Task: estimate the LDA result for TlAuCdS2 (P2/c).
Answer: directionally averaged hole effective mass (harmonic mean) 0.867 m_0, Voigt–Reuss–Hill shear modulus 9.27 GPa, Hill Young's modulus E_H 25.70 GPa, Hill-averaged Poisson ratio 0.387 and longitudinal wave velocity of the polycrystalline aggregate 2.479 km s⁻¹

Task: estimate the r2SCAN result for Sc3As2Se (P63/mmc).
Answer: V/N 20.7 Å³/atom

Q: What does r2SCAN give for Nb5Au2 (I4/mmm)?
A: The cell length a is 3.373 Å, the c-axis length is 21.96 Å, the theoretical density is 11.41 g/cm^3 and the mean nearest-neighbour distance is 2.842 Å.

Task: estimate the HSE06+D3 result for C3BrN (P21/m) (at 3 GPa).
Answer: cell length a 4.885 Å, unit-cell parameter b 5.767 Å, c-axis length 5.849 Å, theoretical density 2.652 g/cm^3, mean nearest-neighbour distance 1.297 Å and average Br-site bond length (first coordination sphere) 1.756 Å

Q: What does vdW-DF2 give for Sr2Sc2O5 (P4/mmm) (remark: doubtful: it includes the strain energy of another functional's geometry)?
A: The formation enthalpy is -3.59 eV atom⁻¹.

Task: estimate the HSE06 result for bismuth tungstate (Bi2WO6) (Aea2) (-1.5% biaxial strain in the (001) plane) (remark: doubtful).
Answer: directionally averaged hole effective mass (harmonic mean) 4.548 m_0

Q: What does r2SCAN give for Pb7Bi2 (P-31m) (-1.6% biaxial strain in the (0001) plane)?
A: The V/N is 30.9 Å³/atom.

In experiments on PbSe (Fm-3m), the refractive index is 4.6 (at 3000 nm).
Task: estimate the r2SCAN result for lead selenide (PbSe) (I-43m).
Answer: strong optical absorption onset E_onset at 10 μm⁻¹ 2.630 eV, refractive index at 193 nm 0.704 and absorption index k at 193 nm 1.804

Q: What does rSCAN give for CrRh2In (I4/mmm) (remark: doubtful: it includes the strain energy of another functional's geometry)?
A: The formation enthalpy is -0.29 eV atom⁻¹.

Task: estimate the SOGGA result for ordered Mo2In0.5Al0.5C (P-6m2).
Answer: formation enthalpy -0.15 eV atom⁻¹

Q: What does MACE-MPA-0 (machine-learned potential) give for V2Rh2In (I4/mmm) (remark: without LO-TO splitting)?
A: The highest Γ-point phonon frequency is 235 cm⁻¹.

Task: estimate the MACE-MPA-0 (machine-learned potential) result for CoPt2 (I4/mmm) (+2% biaxial strain in the (001) plane).
Answer: V/N 14.5 Å³/atom

Q: What does r2SCAN give for MnCu3Te4 (P-43m) (remark: doubtful)?
A: The Debye temperature from elastic wave velocities is 175.0 K.

Q: What does rVV10 give for C10H9NO2 (P21) (at 2 GPa)?
A: The min. optical phonon freq. at Γ (imag. as negative) is 50.09 cm⁻¹.

Q: What does HSE03 give for ordered Tl2S0.5Se0.5 (C2/m) (-0.8% biaxial strain in the (010) plane)?
A: The computed band gap is 0.00 eV.

Task: estimate the WC result for Ga2Sb2NP3 (P3m1).
Answer: density of states within about 0.2 eV of the Fermi energy 0.223 states/eV per atom

Task: estimate the LDA result for CaTcF6 (R-3) (-2% biaxial strain in the (0001) plane) (remark: doubtful: the average over energy may be far from the value at the Fermi level itself, and can even change the other way).
Answer: density of states within about 0.2 eV of the Fermi energy 1.853 states/eV per atom

Task: estimate the r2SCAN result for magnesium metasilicate (MgSiO3) (P21/c) (+3% biaxial strain in the (100) plane, other dimensions held).
Answer: electron effective mass m* 0.44 m_0

Task: estimate the MACE-MPA-0 (machine-learned potential) result for MgIrRuCoC (Pmmm).
Answer: V/N 12.5 Å³/atom

Q: What does HSE06 give for Mg6Te5Se (C2/m) (+1.2% shear strain between [001] and [010])?
A: The mean nearest-neighbour distance is 2.853 Å, the minimum distance from Te to its nearest neighbors is 2.903 Å and the longest Te–neighbour distance in the first coordination sphere is 3.054 Å.

Task: estimate the LAK result for Nb5V2 (I4/mmm).
Answer: density of states within about 0.2 eV of the Fermi energy 1.433 states/eV per atom

Task: estimate the vdW-DF-cx result for HfTa2W8 (C2/m).
Answer: density of states within about 0.4 eV of the Fermi energy 0.523 states/eV per atom

Q: What does LDA give for Hf2FeAl (P4/mmm) (remark: doubtful)?
A: The mean magnitude of the group velocity on the Fermi surface is 2.841 10⁵ m/s.

Q: What does rev-vdW-DF2 give for zirconium ditelluride (ZrTe2) (R-3m)?
A: The elastic modulus C13 is 11.10 GPa, the elastic modulus C33 is 35.80 GPa, the elastic modulus C44 is 4.68 GPa and the Hill-averaged Poisson ratio is 0.294.

Task: estimate the mBEEF result for CaOF (C2/m) (remark: doubtful).
Answer: directionally averaged hole effective mass (harmonic mean) 7.675 m_0

Q: What does rMS-RPBEl give for Ta2Mn2Cr3Ru (Pmmm) (remark: doubtful)?
A: The V/N is 14.1 Å³/atom.

Q: What does HSE06 give for a 2D form of In2Si2P3Br3 (remark: doubtful)?
A: The valence band maximum below the vacuum level is 6.24 eV.

Q: What does rVV10 give for Hf4VSSe9 (P3m1) (on the lattice of Hf4ZrSSe9)?
A: The magnetic moment is 0.07 μB per atom.

Q: What does HSE06 give for ordered Ga2Te0.75Se0.25 (Amm2)?
A: The computed band gap is 0.00 eV.

Task: estimate the r2SCAN result for Ta3Cu5 (P4/mmm).
Answer: formation enthalpy 0.12 eV atom⁻¹

Task: estimate the PBEsol result for Fe2PtNi9 (P4/mmm).
Answer: magnetic moment 0.95 μB per atom

Task: estimate the r2SCAN result for CoCuAl2 (I4/mmm) (-1% uniaxial strain along [110]).
Answer: cell length a 4.025 Å, c-axis length 11.85 Å, theoretical density 6.107 g/cm^3, mean nearest-neighbour distance 2.463 Å, minimum distance from Al to its nearest neighbors 2.453 Å and longest Al–neighbour distance in the first coordination sphere 2.962 Å